{"compound": "BaPd2Al9", "space_group": "P6/mmm, no. 191", "method": "r2SCAN", "a-axis lattice constant [angstrom]": 8.136, "c-axis length [angstrom]": 4.071}
{"compound": "Bi3SbSe3", "space_group": "P21/m", "system": "Mg substituting for Bi (next to 1 Sb and 5 Se), 1 in 12", "method": "vdW-DF2", "remark": "doubtful: it includes the strain energy of another functional's geometry", "ΔE_sub [eV]": -1.2}
{"compound": "Ba2Mg4Sn3Sb", "space_group": "P-4m2, no. 115", "system": "neutral antisite antimony on the magnesium sublattice (site 1 of 3), 40 atoms per supercell", "method": "optB88-vdW", "remark": "doubtful", "D(E) averaged from about 0.4 eV below to about 0.4 eV above EF [states/eV per atom]": 0.219}
{"compound": "VCrPt6", "space_group": "P4/mmm, no. 123", "method": "PBEsol", "D(E) averaged from about 0.4 eV below to about 0.4 eV above EF [states/eV per atom]": 0.973, "spin polarisation in the vicinity of the Fermi level [%]": 54.20, "maximum site-projected spin moment [μ_B]": 2.934, "orbital moment of the most magnetic element [μ_B]": 0.128, "formation energy referenced to the Pm-3m phases of VPt3 and CrPt3 [meV/atom]": -20.49}
{"compound": "BaIn2Te4", "space_group": "P4/nbm", "system": "(100) surface, 12.7 Å film", "method": "MS-PBEl", "theoretical band gap [eV]": 1.5}
{"compound": "CrWB8", "space_group": "Pmmm, no. 47", "method": "LDA", "D(E) averaged from about 0.4 eV below to about 0.4 eV above EF [states/eV per atom]": 0.132}
{"compound": "SrPtAuAl5", "space_group": "Imm2", "system": "(100) surface, 6.2 Å film", "method": "vdW-DF2", "work function [eV]": 3.7}
{"compound": "Ag7In3", "space_group": "P-1", "system": "neutral Ag vacancy (site 4 of 4), 30-atom cell", "method": "PBEsol", "D(E) averaged from about 0.4 eV below to about 0.4 eV above EF [states/eV per atom]": 0.292}
{"compound": "Sc6PtCu5(010) surface", "space_group": "Cmmm, no. 65", "system": "t_film = 6.8 Å", "method": "WC", "work function [eV]": 2.9}
{"compound": "Hf2Si", "space_group": "I4/mcm, no. 140", "method": "PBEsol", "average volume per atom [Å^3/atom]": 18}
{"compound": "BaPtZn3(100) surface", "space_group": "I4mm, no. 107", "system": "t_film = 8.8 Å", "method": "HSE06", "theoretical band gap [eV]": 0.0}
{"compound": "RbNaSe(100) surface", "space_group": "P4/nmm, no. 129", "system": "t_film = 9.6 Å", "method": "r2SCAN", "EA [eV]": 1.5}
{"compound": "Ir3RhAl12", "space_group": "Imm2, no. 44", "method": "PET-MAD-S 1.6 (machine-learned potential)", "S-wave velocity of the polycrystalline material [km/s]": 3.023, "elastic-constant Debye temperature TD [K]": 405.1}
{"compound": "Ti4NiAgAl6", "space_group": "Imm2, no. 44", "system": "neutral aluminum monovacancy (site 2 of 6), 24-site supercell, all Δμ = 0 relative to the elemental phases", "method": "optB86b-vdW", "remark": "doubtful: it includes the strain energy of another functional's geometry", "E_form [eV]": 2.2}
{"compound": "Ba3NiN2O", "space_group": "P4/mmm, no. 123", "system": "neutral native barium interstitial, 28 atoms per supercell", "method": "r2SCAN", "maximum host-atom displacement [angstrom]": 1.315}
{"compound": "full-Heusler Ba2AuSb(110) surface", "system": "t_film = 14.3 Å", "method": "HSE06", "ionization potential (IP) [eV]": 3.3}